DFT results

Compound & Space group & System & Theory & Remark & Result \\
\hline
substrate-free ZrO2 film 6 cation layers thick, cut parallel to the (110) plane of the tetragonal P42/nmc crystal & - & indices based on a 3.6 × 3.6 × 5.2 Å unit cell, +1.5% in-plane biaxial strain, no adsorbates, symmetry imposed & r2SCAN+rVV10 & not checked against measurements & parent-crystal energy at the film's strain, referenced to the bulk monoclinic P21/c phase at zero strain 79.8 meV per cation \\
Al(CH3CH(CH2)CH3)(CH3)(ad) dissociation to Al(CH3CH(CH2)CH3)(ad) + CH3(ad) over Al3Ta(110) with Al termination & - & - & r2SCAN+rVV10//rev-vdW-DF2 & this method puts whole depositions too far uphill & reaction energy at infinite separation of the adsorbed species 0.38 eV \\
the reaction MoO2Br2(g) + 3 CH3OH(g) → Mo(s) + 3 HCHO(g) + 2 HBr(g) + 2 H2O(g) & - & - & RPBE//rev-vdW-DF2 & this method missed its lab check, putting depositions too far uphill & electronic energy of reaction 4.12 eV; free energy of reaction, ΔG_r, at 200 °C and a partial pressure of 1 bar for each gas 1.73 eV; free energy of reaction, ΔG_r, at 300 °C and a partial pressure of 1 bar for each gas 1.33 eV; free energy of reaction, ΔG_r, at 400 °C and a partial pressure of 1 bar for each gas 0.94 eV \\
clean (0001) facet of Ru & - & reaction Hf(NMe2)4 → Hf(NMe2)3* + NMe2* (Hf(NMe2)4 = tetrakis(dimethylamido)hafnium) at a full inhibitor layer of benzaldehyde (bound by benzaldehyde → C7H5O* + ½ H2; 2.5 per nm²), less one molecule per cell,, supercell area of 1.57 nm² & rev-vdW-DF2//r2SCAN+rVV10 & not checked against measurements; the inhibitors move aside, over an unknown barrier & apparent barrier (transition state vs. separated reactants) 0.74 eV; ΔE‡ (from the adsorbed state) 1.44 eV; change in transition-state energy on inhibition, inhibited minus uninhibited, most favourable site on each surface 3.30 eV; reaction energy from the separated reactants to the adsorbed products -1.33 eV \\
gas-phase electron-impact dissociative ionization e + CF2Cl → CF2⁺ + Cl + 2e & - & - & PBE0-D3(BJ)//ωB97X-D3(BJ) & not checked against measurements & 0 K thermochemical threshold energy 13.52 eV \\
GaN(0001), with H on three in four of the top Ga atoms & - & surface Ga atom (bonded to H and 3 N; level with the surface's top heavy atom; one of 9 alike) & r2SCAN ΔSCF on r2SCAN+rVV10 geometries & its lab check passed, but had no case like this; the slab has an unscreened polarization field & core-hole screening contribution to the Ga 2p3/2 BE shift relative to the substrate signal 0.12 eV \\
NH3_ads + I_ads → NH2_ads + HI_ads over MnP-type RhSi(011) with Si termination (cell axes b < a < c) & - & - & harmonic transition-state theory on rev-vdW-DF2 & this method missed its lab check on barriers & lg(k_f/s⁻¹) at 200 °C, site-normalised, unit coverages 0.2; lg(k_f/s⁻¹) at 300 °C, site-normalised, unit coverages 2.6; lg(k_f/s⁻¹) at 400 °C, site-normalised, unit coverages 4.3; log10 k_b (s⁻¹ per site, unit coverages) at 300 °C 11.4 \\
a-InGaZnO (In:Ga:Zn = 4:2:3) & - & O atom (bonded to 2 In and 2 Zn; 2.70 Å from the defect) at interstitial H (charge -1; as H on metal; nearest metals Zn at 1.6 Å, Zn at 2.0 Å, Ga at 2.5 Å, In at 3.2 Å and In at 3.2 Å) & LAK on r2SCAN geometries & such values missed their lab check; a learned potential made the glass; usually not the lowest form at this charge & NQCC C_Q for ¹⁷O 2.49 MHz \\
zirconium silicon telluride & P4/nmm & r2SCAN-optimized geometry & r2SCAN + Boltzmann transport with a constant relaxation time & this method missed its lab check on Hall coefficients for a constant mean free path; without dispersion, so weakly bound layers or chains may lie too far apart; so anisotropic that a polycrystal's value can lie far from the mean & ordinary R_H (B ∥ a, B → 0, 295 K) -6.00 ×10⁻¹⁰ m³/C; ordinary Hall coefficient R_0 in the low-field limit (T = 295 K, H ∥ c, negative for electrons) 1.07 ×10⁻¹⁰ m³/C; direction-averaged ordinary low-field Hall coefficient R_H at 295 K (negative for electrons) -3.65 ×10⁻¹⁰ m³/C \\
monoclinic P21/c HfO2 co-doped with Sc (3.12%) and Nb (3.12%) on the cation sublattice & - & zero stress, one Hf30ScNbO64 special quasirandom structure (SQS) & HSE06 on r2SCAN+rVV10 geometries & not checked against measurements & relative energy (polar Pca2_1 phase = 0) -69.6 meV per formula unit \\
OH-covered Cu2O(100) (5.6 bridging OH per nm²), a model for native Cu oxide & - & reaction O-H* + Hf(OiPr)4 → O-Hf(OiPr)3* + iPrOH (Hf(OiPr)4 = tetraisopropoxohafnium), supercell area of 1.43 nm² & HSE06-D3(BJ)//r2SCAN+rVV10 & r2SCAN+rVV10 missed its lab check on barriers; crowded by its periodic images; includes a rearrangement of the surface & ΔE‡ (from the adsorbed state) 0.02 eV \\
gas-phase electron-impact dissociative ionization e + SiH3Br → SiH2Br⁺ + H + 2e & - & - & PBE0-D3(BJ)//ωB97X-D3(BJ) & not checked against measurements & 0 K thermochemical threshold energy 11.53 eV \\